DFT results

(001)-oriented polar orthorhombic ZrO₂ (space group Pca2_1) between short-circuited (0001)-oriented rhenium electrodes, 8 cation planes thick, hcp Re strained to fit the film, abrupt single-domain model, polarization counted from cubic fluorite by PBEsol with a finer k-mesh on r2SCAN+rVV10 geometries (remark: the same calculation in HSE06 missed its lab check; the electrode is strained by up to 6.0%) -> electron barrier (interface that the polarization points toward) 2.01 eV, hole barrier (interface that the polarization points toward) 1.86 eV
the second transition state in the aqueous cleavage of the Si-O bond of Si(OH)2F-OSi(OH)3 (a cluster model of SiO2) by H3PO4, 6 further explicit waters, etchant at 1 mol/L, associative path; at this point: H transfer by ωB97M-V/SMD//B3LYP-D4 -> Si-O Wiberg bond order (bond to the leaving group) 0.42, intrinsic atomic orbital charge on the central Si 1.93 e, intrinsic atomic orbital charge on the leaving O -0.90 e
heavily iodine-doped SnO₂ (P42/mnm) with 1.04% oxygen-site substitution (5.7×10²⁰ cm⁻³), periodic array of neutral dopants, at the undoped r2SCAN lattice, site symmetry m, no spin-orbit coupling by LAK on r2SCAN geometries (remark: not checked against measurements; another form is close in energy, and other methods may prefer it) -> Fermi level above the conduction band edge (undoped host with as many electrons in jellium) 0.862 eV
amorphous In-Ga-O with In:Ga = 1:2, O atom (bonded to 2 In and 1 Ga; 3.59 Å from the defect) at an O vacancy (charge +2; the missing O was bonded to 2 In and 1 Ga; nearest metals Ga at 2.0 Å, In at 2.1 Å, In at 2.5 Å, In at 3.0 Å and In at 3.2 Å) by LAK on r2SCAN geometries (remark: such values missed their lab check; a learned potential made the glass) -> quadrupole coupling C_Q of ¹⁷O 4.92 MHz